Calculations on CaCu2O4 in I41/a with AMSET without the carriers' screening of phonons (r2SCAN's bands fitted to HSE06's, with spin-orbit coupling) yield a Fröhlich scattering fraction for electrons in the impurity-free crystal at 900 K of 96 %, a thermoelectric power factor (PF) anisotropy ratio, best/worst axis, with electron doping optimised for the best axis (AMSET, T = 900 K) of 1.2, a maximum n-type power factor along the best axis at 900 K (AMSET) of 8.5 μW/(cm K²), an AMSET n-type conductivity at 900 K for n = 10¹⁹ cm⁻³ of 5 S/cm and an electron mobility at n = 10¹⁹ cm⁻³ and 900 K (AMSET) of 3 cm² V⁻¹ s⁻¹.